First-principles data

r2SCAN on r2SCAN+rVV10 geometries predicts that intact adsorbed Ti(OiPr)4 on hydroxylated m-HfO₂(-111) slab with 2.3 singly coordinated and 2.3 bridge-bonded OH groups per nm² of surface (coverage 0.57 × 10¹⁴ cm⁻²) has a vacuum-level shift upon adsorption (vs. the adsorbate-free surface) of -0.67 eV. r2SCAN on r2SCAN+rVV10 geometries predicts that the adsorbed product of the step O-VO(OiPr)2* + H → O-VO(OiPr)(OCMe2)* + H2 (earlier: VO(OiPr)3 binds at O-H and loses OiPr as iPrOH) on α-cristobalite SiO₂(101) surface with 4.9 single silanol groups per nm² (coverage 0.61 × 10¹⁴ cm⁻²) (remark: the product may have lower forms) has a vacuum-level shift upon adsorption (vs. the adsorbate-free surface) of -0.38 eV. r2SCAN on r2SCAN+rVV10 geometries predicts that intact adsorbed EtOH on hydroxylated anatase TiO2(001), with 4.7 terminal OH per nm² (coverage 0.78 per nm²) (remark: the real surface's full reconstruction is left out) has a vacuum-level shift upon adsorption (vs. the adsorbate-free surface) of -0.64 eV.